Calculated properties

Formula & System & Method & Remark & Mean net atomic charge (Bader) after modification, surface N with 1 added H neighbours [e] & dbb(N–Ga), mean over intact back bonds, before modification, surface N bonded to 1 added H [angstrom] & Average backbond length to Ga after the modification for surface N bound to 1 of the added H (intact backbonds only) [angstrom] \\
\hline
GaN(0001) after 3.8 HF per nm² adsorb on a surface having three Ga–OH and one Ga–H2O per four top-layer Ga atoms & surface area of 1.05 nm² per cell & r²SCAN+rVV10 & a rebuilt layer, which a real surface needn't reach; the polar slab has an unscreened field; the starting surface has a lower form & -1.49 & 1.937 & 1.944 \\